Relaxed structures from a DFT study of a Si dangling bond (backed by two Si and one O) near the interface of HfO2 on Si(001)

They can include metastable forms and reference structures, such as a clean host or a free molecule. Learned potentials proposed many of the starting structures, and made any amorphous part.

A reaction's end (H6Hf39O90Si104), relaxed in r2SCAN:
239
Lattice="10.8885 0 0 0 10.8885 0 -0.3885 -0.5417 31.6355" pbc="T T T"
O 1.334 9.347 0.154
O 1.195 4.146 0.269
Si 7.641 8.379 0.378
Si 0.163 10.476 0.396
Si 5.364 10.709 0.424
Si 2.408 3.069 0.537
Si 10.871 5.186 0.646
Si 7.45 3.175 0.729
Si 5.833 4.969 0.716
Si 2.396 8.216 0.681
Si 1.237 1.311 1.672
Si 9.329 9.474 1.689
Si 6.54 1.334 1.837
Si 9.307 4.022 1.92
Si 3.978 4.103 1.921
Si 6.699 6.791 1.889
Si 3.932 9.498 1.873
Si 1.143 6.744 1.962
Si 8.017 -0.022 3.105
Si 10.73 2.6 3.141
Si 2.554 0.013 3.169
Si 5.286 8.121 3.222
Si 10.632 8.149 3.196
Si 5.222 2.656 3.277
Si 2.59 5.44 3.266
Si 8.055 5.468 3.289
Si 9.358 1.301 4.537
Si 1.195 4.014 4.525
Si 1.16 9.521 4.515
Si 6.669 9.513 4.522
Si 3.877 1.313 4.622
Si 6.631 4.061 4.569
Si 3.915 6.803 4.618
Si 9.386 6.802 4.649
Si 5.293 -0.044 5.914
Si 10.702 -0.039 5.92
Si 2.529 2.693 5.949
Si 8.008 2.687 5.902
Si 5.272 5.414 5.948
Si 10.762 5.398 5.924
Si 2.522 8.168 5.915
Si 7.99 8.166 5.941
Si 1.165 1.33 7.286
Si 6.642 1.328 7.283
Si 3.904 4.053 7.31
Si 9.371 4.051 7.264
Si 1.206 6.774 7.302
Si 6.636 6.794 7.286
Si 3.912 9.5 7.271
Si 9.354 9.503 7.312
Si 2.552 -0.023 8.617
Si 10.714 2.701 8.645
Si 8.017 5.427 8.611
Si 5.257 8.134 8.64
Si 7.991 -0.026 8.671
Si 5.279 2.685 8.654
Si 2.56 5.42 8.683
Si 10.714 8.129 8.659
Si 3.887 1.323 10.007
Si 9.361 1.354 10.011
Si 1.18 4.048 10.032
Si 6.663 4.079 9.972
Si 3.939 6.775 10.036
Si 9.357 6.756 10.022
Si 1.212 9.504 9.986
Si 6.602 9.491 10.016
Si -0.133 -0.003 11.336
Si 8.019 2.752 11.349
Si 5.228 -0.035 11.376
Si 2.543 2.682 11.393
Si 5.311 5.393 11.375
Si 10.721 5.409 11.407
Si 7.949 8.092 11.358
Si 2.563 8.151 11.36
Si 6.581 1.426 12.628
Si 9.352 9.502 12.588
Si 3.941 4.033 12.727
Si 1.244 6.772 12.723
Si 1.184 1.337 12.79
Si 9.366 4.061 12.803
Si 6.633 6.724 12.8
Si 3.881 9.486 12.782
Si 7.986 0.05 13.82
Si 10.691 8.152 13.952
Si 5.269 2.689 14.138
Si 2.653 5.419 14.095
Si 5.223 8.077 14.123
Si 2.534 -0.022 14.172
Si -0.129 2.732 14.188
Si 7.999 5.374 14.217
Si 6.679 9.578 15.142
Si 9.224 1.328 15.326
Si 9.492 6.775 15.422
Si 1.119 9.435 15.413
Si 1.32 4.115 15.529
Si 3.944 1.294 15.557
Si 6.593 4.01 15.617
Si 3.938 6.729 15.632
Si 8.114 8.339 16.432
H 9.186 4.271 16.581
Si 10.324 10.603 16.556
Si 5.505 -0.066 16.73
Si 0.395 5.923 16.747
Si 2.025 7.668 16.652
Si 7.624 2.244 16.834
Si 2.911 2.962 16.893
H 9.589 3.838 17.039
Si 5.145 5.2 17.105
O 9.176 9.487 17.198
O 6.575 1.05 17.324
O 6.981 7.642 17.326
O 4.034 4.014 17.572
O 4.964 9.843 17.947
O 10.591 0.422 18.021
H 2.223 8.128 18.043
H 8.225 2.716 18.094
O 2.353 2.32 18.29
O 0.086 5.513 18.282
O 5.737 5.752 18.532
Hf 5.97 7.99 19.03
Hf 9.224 10.227 19.305
O 7.712 8.979 19.401
Hf 0.992 1.396 19.461
O 1.665 10.29 19.545
O 3.904 7.872 19.584
Hf 3.668 9.985 19.703
O 10.575 2.852 19.753
O 8.584 6.149 19.836
O 8.079 0.891 19.88
O 4.324 1.049 19.924
O 5.97 3.005 20.029
Hf 10.132 4.874 19.966
Hf 3.937 3.161 20.202
O 10.11 8.745 20.305
Hf 6.831 4.951 20.439
O 2.478 4.55 20.488
O 8.511 3.78 20.647
O 5.485 9.717 20.613
O 6.519 7.119 20.741
O 10.481 0.384 20.779
Hf 6.24 0.887 20.768
O 4.814 5.052 21.049
O 2.082 1.964 21.069
Hf 3.332 6.607 21.137
Hf 8.379 7.848 21.168
Hf 9.202 2.014 21.372
Hf 0.855 9.579 21.477
O 0.347 5.277 21.552
O 1.518 7.645 21.581
O 2.949 10.063 21.637
O 7.619 9.896 21.883
O 7.307 1.939 22.175
O 4.046 2.875 22.238
Hf 1.664 3.806 22.288
O 4.421 7.66 22.328
O 9.14 6.354 22.413
O -0.225 2.821 22.55
O 6.903 4.944 22.488
O 5.242 0.465 22.639
Hf 3.196 0.865 22.744
Hf 5.694 9.109 22.75
O 3.037 5.429 22.936
O 10.185 8.741 22.855
Hf 0.162 6.769 23.004
Hf 5.021 4.526 23.219
O 7.414 7.964 23.243
O 1.073 -0.243 23.26
O 9.214 0.773 23.4
O 2.038 2.258 23.684
Hf 8.618 9.757 23.715
Hf 7.838 6.011 24.014
Hf 0.204 1.48 24.087
Hf 6.791 1.489 24.089
O 0.866 5.042 24.063
O 1.642 7.73 24.347
O 6.003 3.251 24.394
O 6.672 10.357 24.433
O 3.304 -0.251 24.492
O 5.729 5.993 24.511
O 9.937 6.659 24.839
O 4.968 8.591 24.751
Hf 2.622 5.99 24.951
O 3.671 4.237 25.093
O 8.55 4.423 25.211
Hf 1.661 9.579 25.267
O 0.25 2.862 25.539
O 5.131 1.342 25.586
O 8.866 9.619 25.705
O 0.727 0.402 25.794
O 7.999 1.515 25.764
Hf 10.519 4.806 25.769
O 7.654 7.046 25.84
Hf 4.791 10.278 25.89
Hf 5.677 7.257 26.095
Hf 4.381 2.991 26.414
O 1.415 5.659 26.549
O 3.665 6.832 26.491
Hf 9.412 7.775 26.572
O 0.353 8.71 26.732
Hf 7.8 3.291 26.843
O 3.06 9.489 26.785
O 5.94 4.188 26.894
O 6.234 9.201 27.048
Hf 8.014 -0.132 27.31
O 2.509 2.696 27.346
Hf 0.482 1.828 27.361
O 9.777 3.384 27.357
O 9.896 5.995 27.511
O 4.5 0.33 27.936
O 9.824 0.498 27.866
O 7.1 1.703 28.017
Hf 2.337 6.67 28.12
O 6.122 6.734 28.11
O 8.901 8.9 28.216
O 1.439 0.223 28.55
O 7.83 4.327 28.74
O 3.678 5.29 28.682
Hf -0.065 9.723 28.69
O 4.736 2.953 28.767
Hf 3.129 9.933 28.804
Hf 5.861 4.891 28.879
Hf 10.091 4.628 29.02
O 1.647 8.466 29
O 0.532 2.978 29.094
O 6.941 -0.441 29.189
Hf 2.507 3.623 29.159
O 1.202 5.371 29.184
O 4.388 8.448 29.244
Hf 6.371 8.481 29.176
Hf 5.641 1.168 29.278
O 7.494 7.356 30.487
O 10.212 10.241 30.516
O 4.433 -0.03 30.646
O 2.782 2.427 30.739
O 5.367 4.865 30.797
H 7.271 2.295 30.884
O 9.771 5.118 30.915
H 2.66 6.995 31.162
O 6.093 9.018 31.577

A reaction's end (H6Hf39O90Si104), relaxed in r2SCAN:
239
Lattice="10.8885 0 0 0 10.8885 0 -0.3885 -0.5417 31.6355" pbc="T T T"
O 1.332 9.34 0.155
O 1.198 4.141 0.268
Si 7.642 8.374 0.375
Si 0.164 10.472 0.398
Si 5.365 10.706 0.423
Si 2.41 3.064 0.534
Si 10.874 5.181 0.648
Si 7.451 3.17 0.727
Si 5.833 4.964 0.717
Si 2.397 8.211 0.678
Si 1.242 1.305 1.671
Si 9.33 9.467 1.687
Si 6.543 1.328 1.836
Si 9.309 4.014 1.919
Si 3.98 4.094 1.92
Si 6.702 6.785 1.888
Si 3.934 9.491 1.87
Si 1.147 6.738 1.962
Si 8.019 -0.03 3.103
Si 10.732 2.592 3.138
Si 2.557 0.005 3.168
Si 5.288 8.114 3.219
Si 10.633 8.142 3.193
Si 5.224 2.647 3.275
Si 2.593 5.432 3.265
Si 8.057 5.461 3.287
Si 9.361 1.291 4.534
Si 1.197 4.005 4.523
Si 1.163 9.512 4.512
Si 6.672 9.504 4.519
Si 3.881 1.304 4.62
Si 6.634 4.052 4.566
Si 3.919 6.794 4.615
Si 9.389 6.793 4.647
Si 5.297 -0.054 5.911
Si 10.705 -0.049 5.917
Si 2.531 2.683 5.945
Si 8.011 2.676 5.898
Si 5.275 5.404 5.945
Si 10.764 5.388 5.921
Si 2.524 8.158 5.912
Si 7.993 8.157 5.937
Si 1.169 1.319 7.282
Si 6.647 1.318 7.28
Si 3.907 4.043 7.306
Si 9.374 4.038 7.259
Si 1.21 6.763 7.299
Si 6.64 6.783 7.282
Si 3.916 9.489 7.266
Si 9.358 9.492 7.308
Si 2.556 -0.035 8.612
Si 5.282 2.673 8.65
Si 10.717 2.69 8.64
Si 8.019 5.413 8.605
Si 5.26 8.122 8.635
Si 7.995 -0.038 8.668
Si 2.563 5.408 8.679
Si 10.717 8.117 8.654
Si 3.891 1.309 10
Si 9.367 1.34 10.007
Si 1.184 4.034 10.026
Si 6.664 4.068 9.969
Si 9.36 6.741 10.013
Si 3.942 6.764 10.032
Si 1.218 9.49 9.982
Si 6.606 9.477 10.011
Si -0.126 -0.018 11.33
Si 8.022 2.737 11.341
Si 7.95 8.073 11.349
Si 5.231 -0.049 11.37
Si 2.547 2.666 11.385
Si 5.311 5.382 11.371
Si 10.726 5.398 11.399
Si 2.568 8.139 11.359
Si 6.585 1.411 12.619
Si 9.358 9.48 12.573
Si 3.94 4.019 12.719
Si 1.247 6.759 12.719
Si 1.197 1.317 12.786
Si 9.369 4.049 12.789
Si 6.634 6.711 12.798
Si 3.888 9.473 12.782
Si 7.988 0.023 13.799
Si 10.695 8.14 13.948
Si 5.273 2.679 14.126
Si 2.65 5.4 14.091
Si 5.228 8.065 14.127
Si 2.546 -0.038 14.182
Si -0.123 2.717 14.166
Si 8.003 5.357 14.207
Si 6.685 9.57 15.146
Si 9.243 1.298 15.286
Si 9.487 6.761 15.406
Si 1.126 9.415 15.419
Si 1.315 4.084 15.521
Si 3.963 1.29 15.56
Si 6.595 3.997 15.604
Si 3.935 6.71 15.628
Si 8.126 8.334 16.433
Si 2.009 7.626 16.646
Si 10.335 10.595 16.555
Si 5.543 -0.046 16.739
Si 0.37 5.879 16.722
Si 7.676 2.246 16.776
Si 2.916 2.951 16.891
Si 5.146 5.193 17.105
O 9.186 9.481 17.198
O 6.633 1.064 17.321
O 7.008 7.639 17.349
H 8.39 4.854 17.412
O 4.031 4.01 17.571
H 8.244 5.505 17.744
O 10.591 0.43 18.015
H 8.384 2.75 17.974
H 2.195 8.062 18.048
O 4.993 9.868 17.959
O 2.353 2.313 18.286
O 0.048 5.463 18.252
O 5.724 5.761 18.533
Hf 5.97 8.007 19.038
Hf 9.224 10.241 19.303
O 7.708 9.001 19.414
Hf 0.991 1.403 19.463
O 1.665 10.298 19.545
O 3.902 7.891 19.583
Hf 3.67 10.003 19.707
O 10.577 2.854 19.776
O 8.082 0.908 19.881
O 4.333 1.063 19.93
O 8.598 6.183 19.881
O 5.972 3.025 20.033
Hf 10.128 4.876 19.964
Hf 3.941 3.172 20.208
O 10.108 8.76 20.307
O 2.478 4.561 20.487
Hf 6.826 4.965 20.451
O 8.507 3.793 20.643
O 5.48 9.727 20.624
O 6.515 7.133 20.744
O 10.48 0.392 20.782
Hf 6.248 0.89 20.779
O 2.085 1.973 21.07
O 4.812 5.067 21.057
Hf 3.331 6.623 21.14
Hf 8.382 7.864 21.18
Hf 9.204 2.026 21.376
O 0.342 5.289 21.549
Hf 0.853 9.591 21.48
O 1.515 7.657 21.583
O 2.948 10.079 21.638
O 7.604 9.929 21.896
O 7.307 1.956 22.18
O 4.045 2.889 22.243
Hf 1.66 3.819 22.287
O 4.416 7.674 22.332
O 9.136 6.368 22.435
O 6.901 4.956 22.496
O 5.241 0.481 22.648
O -0.227 2.836 22.557
Hf 3.195 0.879 22.747
Hf 5.688 9.125 22.76
O 3.031 5.443 22.937
O 10.175 8.754 22.852
Hf 0.158 6.78 23.007
Hf 5.016 4.54 23.225
O 7.409 7.982 23.245
O 1.07 -0.232 23.264
O 9.215 0.786 23.404
O 2.036 2.272 23.684
Hf 8.613 9.773 23.722
Hf 7.835 6.024 24.023
Hf 0.204 1.493 24.091
Hf 6.786 1.504 24.093
O 0.862 5.055 24.064
O 1.638 7.744 24.35
O 5.998 3.265 24.401
O 6.667 10.372 24.447
O 3.302 -0.238 24.496
O 5.726 6.008 24.515
O 9.939 6.673 24.849
O 4.963 8.604 24.757
Hf 2.618 6.004 24.954
O 3.668 4.253 25.095
O 8.547 4.436 25.217
Hf 1.66 9.592 25.271
O 0.249 2.874 25.543
O 5.126 1.357 25.592
O 8.864 9.632 25.709
O 0.726 0.414 25.798
O 7.996 1.529 25.768
Hf 10.518 4.819 25.774
O 7.651 7.062 25.844
Hf 4.79 10.292 25.896
Hf 5.674 7.271 26.101
Hf 4.381 3.007 26.417
O 3.661 6.844 26.494
O 1.413 5.672 26.553
Hf 9.411 7.786 26.576
O 0.351 8.723 26.736
Hf 7.8 3.301 26.849
O 3.058 9.502 26.788
O 5.941 4.2 26.898
O 6.23 9.211 27.054
Hf 8.013 -0.121 27.315
O 2.508 2.708 27.348
Hf 0.481 1.84 27.364
O 9.777 3.396 27.361
O 9.894 6.007 27.517
O 4.499 0.338 27.941
O 9.822 0.51 27.869
O 7.099 1.713 28.022
Hf 2.338 6.681 28.125
O 6.12 6.744 28.113
O 8.899 8.913 28.22
O 1.438 0.234 28.553
O 7.829 4.336 28.746
O 3.679 5.3 28.684
Hf -0.065 9.734 28.692
O 4.736 2.963 28.767
Hf 3.128 9.943 28.809
Hf 5.861 4.901 28.883
Hf 10.091 4.638 29.024
O 1.646 8.476 29.003
O 0.532 2.988 29.097
O 6.939 -0.432 29.194
Hf 2.507 3.632 29.162
O 1.203 5.381 29.189
O 4.383 8.452 29.243
Hf 6.367 8.49 29.18
Hf 5.639 1.178 29.282
O 7.492 7.353 30.483
O 10.213 10.245 30.52
O 4.432 -0.029 30.648
O 2.784 2.426 30.736
O 5.363 4.864 30.799
H 7.272 2.291 30.882
O 9.772 5.12 30.921
H 2.66 6.991 31.158
O 6.093 9.014 31.573

A reaction's end (H6Hf39O90Si104), relaxed in r2SCAN:
239
Lattice="10.8885 0 0 0 10.8885 0 -0.3885 -0.5417 31.6355" pbc="T T T"
O 1.332 9.341 0.155
O 1.197 4.141 0.268
Si 7.642 8.374 0.375
Si 0.164 10.472 0.397
Si 5.365 10.706 0.423
Si 2.41 3.065 0.534
Si 10.873 5.181 0.648
Si 7.451 3.171 0.727
Si 5.833 4.965 0.717
Si 2.397 8.211 0.678
Si 1.241 1.305 1.671
Si 9.33 9.467 1.687
Si 6.543 1.329 1.835
Si 9.309 4.015 1.919
Si 3.98 4.095 1.92
Si 6.701 6.786 1.888
Si 3.934 9.492 1.87
Si 1.147 6.738 1.962
Si 8.019 -0.03 3.103
Si 10.732 2.592 3.138
Si 2.557 0.006 3.167
Si 5.287 8.115 3.219
Si 10.633 8.142 3.193
Si 5.224 2.648 3.275
Si 2.592 5.432 3.265
Si 8.057 5.461 3.287
Si 9.361 1.292 4.534
Si 1.197 4.005 4.523
Si 1.162 9.513 4.511
Si 6.671 9.505 4.519
Si 3.881 1.305 4.619
Si 6.634 4.053 4.566
Si 3.918 6.794 4.615
Si 9.389 6.794 4.647
Si 5.296 -0.053 5.911
Si 10.705 -0.048 5.917
Si 2.531 2.684 5.945
Si 8.01 2.677 5.898
Si 5.275 5.405 5.945
Si 10.764 5.388 5.921
Si 2.524 8.158 5.911
Si 7.993 8.157 5.937
Si 1.168 1.32 7.282
Si 6.646 1.318 7.28
Si 3.907 4.043 7.306
Si 9.374 4.039 7.259
Si 1.21 6.763 7.299
Si 6.639 6.783 7.282
Si 3.915 9.49 7.266
Si 9.357 9.492 7.308
Si 2.555 -0.035 8.611
Si 5.281 2.674 8.65
Si 10.716 2.691 8.64
Si 8.019 5.414 8.605
Si 5.26 8.123 8.635
Si 7.995 -0.037 8.668
Si 2.563 5.409 8.679
Si 10.717 8.118 8.654
Si 3.89 1.31 10
Si 9.367 1.341 10.007
Si 1.184 4.035 10.026
Si 6.664 4.069 9.968
Si 9.36 6.742 10.013
Si 3.941 6.765 10.032
Si 1.218 9.491 9.982
Si 6.606 9.478 10.011
Si -0.126 -0.017 11.331
Si 8.022 2.738 11.341
Si 7.95 8.073 11.349
Si 5.23 -0.049 11.37
Si 2.546 2.666 11.385
Si 5.311 5.383 11.371
Si 10.726 5.399 11.399
Si 2.568 8.14 11.359
Si 6.584 1.412 12.619
Si 9.357 9.48 12.573
Si 3.939 4.02 12.719
Si 1.247 6.76 12.719
Si 1.197 1.317 12.786
Si 9.368 4.05 12.79
Si 6.634 6.711 12.798
Si 3.887 9.474 12.782
Si 7.988 0.024 13.799
Si 10.694 8.141 13.948
Si 5.273 2.68 14.126
Si 2.65 5.401 14.091
Si 5.227 8.066 14.127
Si 2.546 -0.037 14.182
Si -0.124 2.718 14.166
Si 8.003 5.357 14.207
Si 6.685 9.571 15.146
Si 9.242 1.299 15.286
Si 9.487 6.761 15.407
Si 1.125 9.415 15.419
Si 1.315 4.085 15.521
Si 3.963 1.29 15.56
Si 6.594 3.997 15.604
Si 3.935 6.711 15.627
Si 8.125 8.335 16.433
Si 2.009 7.627 16.646
Si 10.335 10.595 16.555
Si 5.542 -0.046 16.739
Si 0.37 5.879 16.723
Si 7.675 2.246 16.776
Si 2.915 2.952 16.89
Si 5.146 5.193 17.105
O 9.186 9.482 17.198
O 6.633 1.064 17.321
O 7.007 7.64 17.349
H 8.393 4.853 17.41
O 4.031 4.011 17.571
H 8.246 5.501 17.748
O 10.591 0.43 18.014
H 8.384 2.752 17.973
H 2.194 8.063 18.048
O 4.992 9.868 17.958
O 2.353 2.314 18.286
O 0.05 5.463 18.252
O 5.724 5.761 18.532
Hf 5.969 8.007 19.038
Hf 9.224 10.241 19.303
O 7.708 9 19.414
Hf 0.99 1.403 19.463
O 1.665 10.298 19.545
O 3.901 7.891 19.583
Hf 3.669 10.003 19.707
O 10.576 2.854 19.776
O 8.082 0.908 19.881
O 4.333 1.063 19.929
O 8.597 6.183 19.881
O 5.972 3.024 20.033
Hf 10.127 4.876 19.964
Hf 3.941 3.172 20.208
O 10.107 8.76 20.307
O 2.477 4.561 20.487
Hf 6.826 4.965 20.451
O 8.506 3.793 20.643
O 5.48 9.727 20.623
O 6.515 7.133 20.744
O 10.48 0.392 20.782
Hf 6.247 0.891 20.778
O 2.084 1.973 21.069
O 4.811 5.067 21.057
Hf 3.33 6.623 21.139
Hf 8.381 7.865 21.18
Hf 9.203 2.026 21.376
O 0.341 5.289 21.548
Hf 0.852 9.591 21.48
O 1.514 7.657 21.583
O 2.947 10.078 21.638
O 7.604 9.928 21.896
O 7.306 1.956 22.18
O 4.044 2.888 22.243
Hf 1.66 3.819 22.287
O 4.416 7.674 22.332
O 9.135 6.368 22.434
O 6.9 4.955 22.496
O 5.24 0.48 22.648
O -0.228 2.836 22.556
Hf 3.194 0.879 22.747
Hf 5.688 9.125 22.76
O 3.031 5.443 22.936
O 10.174 8.753 22.852
Hf 0.157 6.78 23.007
Hf 5.016 4.54 23.225
O 7.409 7.982 23.245
O 1.069 -0.233 23.264
O 9.214 0.786 23.403
O 2.035 2.271 23.684
Hf 8.613 9.773 23.722
Hf 7.834 6.024 24.023
Hf 0.203 1.492 24.091
Hf 6.786 1.504 24.093
O 0.861 5.054 24.064
O 1.637 7.744 24.349
O 5.997 3.265 24.401
O 6.667 10.372 24.446
O 3.302 -0.238 24.496
O 5.725 6.008 24.515
O 9.938 6.673 24.849
O 4.962 8.604 24.757
Hf 2.617 6.004 24.953
O 3.667 4.252 25.094
O 8.547 4.436 25.217
Hf 1.66 9.591 25.271
O 0.248 2.874 25.543
O 5.125 1.356 25.592
O 8.864 9.632 25.709
O 0.726 0.414 25.798
O 7.995 1.528 25.767
Hf 10.517 4.818 25.773
O 7.651 7.062 25.844
Hf 4.789 10.292 25.896
Hf 5.673 7.27 26.1
Hf 4.38 3.007 26.416
O 3.661 6.844 26.493
O 1.413 5.671 26.552
Hf 9.41 7.786 26.576
O 0.35 8.723 26.736
Hf 7.799 3.301 26.848
O 3.058 9.501 26.788
O 5.941 4.201 26.898
O 6.23 9.211 27.054
Hf 8.012 -0.121 27.314
O 2.507 2.708 27.348
Hf 0.48 1.839 27.364
O 9.776 3.395 27.361
O 9.894 6.006 27.517
O 4.498 0.338 27.941
O 9.822 0.51 27.869
O 7.098 1.713 28.021
Hf 2.337 6.68 28.124
O 6.12 6.744 28.113
O 8.898 8.912 28.22
O 1.438 0.233 28.553
O 7.828 4.336 28.745
O 3.678 5.3 28.684
Hf -0.066 9.734 28.691
O 4.735 2.963 28.766
Hf 3.127 9.943 28.808
Hf 5.861 4.901 28.882
Hf 10.09 4.638 29.024
O 1.645 8.476 29.003
O 0.532 2.987 29.097
O 6.939 -0.432 29.194
Hf 2.507 3.632 29.161
O 1.202 5.38 29.188
O 4.384 8.453 29.244
Hf 6.367 8.49 29.179
Hf 5.639 1.178 29.282
O 7.492 7.353 30.483
O 10.213 10.245 30.519
O 4.432 -0.028 30.649
O 2.784 2.426 30.736
O 5.363 4.864 30.799
H 7.272 2.291 30.882
O 9.772 5.12 30.92
H 2.659 6.991 31.158
O 6.093 9.015 31.573

A reaction's end (H6Hf39O90Si104), relaxed in HSE06:
239
Lattice="10.8885 0 0 0 10.8885 0 -0.3885 -0.5417 31.6355" pbc="T T T"
O 1.337 9.35 0.185
O 1.19 4.136 0.306
Si 7.64 8.389 0.397
Si 0.169 10.479 0.409
Si 5.374 10.72 0.447
Si 2.408 3.069 0.558
Si 5.838 4.967 0.739
Si 10.873 5.184 0.664
Si 2.397 8.222 0.711
Si 7.451 3.178 0.77
Si 1.239 1.31 1.691
Si 9.333 9.477 1.703
Si 6.543 1.334 1.87
Si 9.31 4.027 1.943
Si 3.981 4.1 1.938
Si 6.699 6.795 1.903
Si 3.936 9.506 1.891
Si 1.143 6.742 1.98
Si 8.022 -0.025 3.123
Si 2.555 0.014 3.185
Si 10.731 2.599 3.155
Si 5.285 8.122 3.235
Si 10.629 8.148 3.207
Si 5.219 2.654 3.295
Si 2.591 5.437 3.279
Si 8.053 5.472 3.303
Si 9.36 1.298 4.548
Si 1.196 4.01 4.535
Si 1.16 9.517 4.522
Si 6.671 9.509 4.532
Si 3.876 1.312 4.637
Si 6.631 4.06 4.576
Si 3.916 6.801 4.627
Si 9.385 6.801 4.661
Si 5.294 -0.05 5.919
Si 10.703 -0.045 5.925
Si 8.006 2.682 5.905
Si 10.761 5.392 5.927
Si 2.52 8.162 5.919
Si 7.989 8.163 5.949
Si 2.527 2.69 5.957
Si 5.271 5.41 5.952
Si 1.165 1.323 7.288
Si 6.643 1.323 7.284
Si 3.904 4.048 7.311
Si 9.37 4.043 7.262
Si 1.206 6.766 7.303
Si 6.635 6.787 7.287
Si 3.912 9.492 7.269
Si 9.354 9.497 7.314
Si 2.551 -0.033 8.611
Si 10.711 2.693 8.64
Si 8.015 5.417 8.604
Si 5.254 8.126 8.636
Si 7.99 -0.033 8.669
Si 5.277 2.677 8.65
Si 2.558 5.412 8.68
Si 10.712 8.12 8.655
Si 3.886 1.311 9.996
Si 9.362 1.343 10.005
Si 1.178 4.036 10.022
Si 6.66 4.071 9.965
Si 9.355 6.743 10.009
Si 3.936 6.768 10.029
Si 1.213 9.493 9.978
Si 6.6 9.481 10.007
Si -0.133 -0.017 11.323
Si 8.017 2.74 11.334
Si 7.943 8.074 11.339
Si 5.224 -0.048 11.364
Si 2.54 2.665 11.375
Si 5.305 5.384 11.363
Si 10.72 5.399 11.391
Si 2.562 8.141 11.352
Si 6.579 1.414 12.608
Si 9.35 9.479 12.562
Si 3.933 4.018 12.703
Si 1.24 6.76 12.708
Si 1.191 1.316 12.775
Si 9.362 4.05 12.78
Si 6.628 6.713 12.785
Si 3.88 9.475 12.772
Si 7.981 0.022 13.783
Si 10.686 8.138 13.933
Si 5.266 2.68 14.107
Si 2.641 5.397 14.07
Si 5.22 8.065 14.112
Si 2.538 -0.039 14.168
Si -0.129 2.717 14.15
Si 7.996 5.36 14.19
Si 6.675 9.571 15.131
Si 9.239 1.295 15.267
Si 9.478 6.762 15.392
Si 1.115 9.411 15.4
Si 3.956 1.291 15.537
Si 1.308 4.085 15.498
Si 6.584 4.003 15.581
Si 3.926 6.703 15.6
Si 8.118 8.34 16.418
Si 10.327 10.591 16.543
Si 2 7.616 16.615
Si 5.533 -0.041 16.721
Si 7.666 2.249 16.739
Si 0.358 5.872 16.701
Si 2.909 2.951 16.865
Si 5.134 5.193 17.084
O 9.178 9.483 17.186
O 6.624 1.073 17.284
O 7.002 7.657 17.338
H 8.37 4.849 17.377
O 4.022 4.009 17.536
H 8.223 5.508 17.699
H 8.372 2.753 17.938
O 4.986 9.887 17.95
O 10.59 0.417 18.003
H 2.204 8.047 18.015
O 2.338 2.304 18.25
O 0.032 5.453 18.227
O 5.709 5.763 18.509
Hf 5.971 8.007 19.03
Hf 9.225 10.237 19.296
Hf 0.995 1.402 19.448
O 7.714 8.99 19.416
O 1.672 10.303 19.54
O 3.903 7.903 19.579
Hf 3.677 10.01 19.707
O 10.579 2.849 19.773
O 8.083 0.898 19.886
O 4.337 1.07 19.945
O 8.602 6.171 19.885
Hf 10.131 4.869 19.951
O 5.973 3.022 20.054
Hf 3.947 3.178 20.228
O 10.104 8.764 20.31
O 2.487 4.571 20.493
Hf 6.832 4.961 20.461
O 8.514 3.788 20.638
O 5.486 9.732 20.62
O 6.519 7.121 20.726
O 10.486 0.391 20.765
Hf 6.25 0.891 20.788
O 2.091 1.988 21.053
O 4.817 5.067 21.063
Hf 3.336 6.628 21.14
Hf 8.379 7.859 21.174
Hf 9.21 2.022 21.368
O 0.339 5.286 21.543
Hf 0.852 9.591 21.474
O 1.515 7.658 21.581
O 2.943 10.084 21.631
O 7.601 9.918 21.902
O 7.32 1.942 22.191
O 4.038 2.896 22.251
Hf 1.659 3.822 22.285
O 4.423 7.679 22.326
O 9.138 6.374 22.439
O 6.903 4.952 22.502
O 5.239 0.482 22.65
O -0.223 2.83 22.552
Hf 3.19 0.877 22.743
Hf 5.692 9.126 22.765
O 3.035 5.452 22.937
O 10.182 8.754 22.852
Hf 0.158 6.781 23.004
Hf 5.015 4.547 23.23
O 7.411 7.978 23.241
O 1.081 -0.229 23.259
O 9.233 0.772 23.402
O 2.033 2.27 23.673
Hf 8.614 9.768 23.719
Hf 7.841 6.022 24.029
Hf 0.207 1.492 24.087
Hf 6.775 1.502 24.101
O 0.866 5.059 24.063
O 5.972 3.256 24.407
O 1.634 7.744 24.351
O 6.67 10.37 24.439
O 3.311 -0.244 24.492
O 5.741 6.004 24.522
O 4.975 8.597 24.763
O 9.94 6.664 24.85
Hf 2.614 6.008 24.952
O 3.671 4.264 25.091
O 8.552 4.432 25.229
Hf 1.665 9.595 25.265
O 0.25 2.869 25.543
O 5.128 1.347 25.605
O 8.861 9.622 25.708
O 0.738 0.417 25.79
O 7.987 1.525 25.77
Hf 10.521 4.814 25.776
O 7.659 7.06 25.846
Hf 4.794 10.283 25.897
Hf 5.683 7.264 26.11
Hf 4.39 3.013 26.404
O 3.664 6.84 26.494
O 1.419 5.672 26.552
Hf 9.422 7.783 26.574
O 0.351 8.733 26.73
O 3.063 9.503 26.783
Hf 7.813 3.294 26.866
O 5.952 4.182 26.913
O 6.23 9.196 27.057
Hf 8.028 -0.128 27.32
O 2.524 2.704 27.349
Hf 0.496 1.836 27.361
O 9.793 3.398 27.364
O 9.907 6.003 27.519
O 9.839 0.505 27.866
O 4.515 0.317 27.95
O 7.125 1.702 28.038
Hf 2.348 6.664 28.124
O 6.121 6.733 28.125
O 8.917 8.913 28.216
O 1.449 0.225 28.551
O 7.838 4.329 28.748
O 3.69 5.284 28.686
Hf -0.056 9.732 28.693
O 4.747 2.946 28.778
Hf 3.134 9.934 28.797
Hf 5.865 4.884 28.897
Hf 10.108 4.634 29.029
O 1.655 8.464 28.989
O 0.547 2.984 29.09
O 6.951 -0.447 29.188
Hf 2.52 3.619 29.169
O 1.22 5.366 29.19
Hf 6.367 8.483 29.186
Hf 5.655 1.162 29.284
O 4.389 8.457 29.259
O 7.485 7.371 30.507
O 10.235 10.241 30.527
O 4.463 -0.013 30.67
O 2.773 2.436 30.76
O 5.379 4.841 30.815
H 7.277 2.295 30.929
O 9.79 5.11 30.925
H 2.66 7.004 31.192
O 6.098 9.029 31.608
